First-principles data

B1 LaSb / r²SCAN+rVV10 / thermal pressure coefficient at 300 K (r2SCAN) 1.59 MPa/K
Heusler Ru2TiSn / DFT (r2SCAN) / thermal pressure coefficient at 300 K (r2SCAN) 4.71 MPa/K / absolute value of the mean linear CTE at 300 K from r2SCAN 7.1 10⁻⁶/K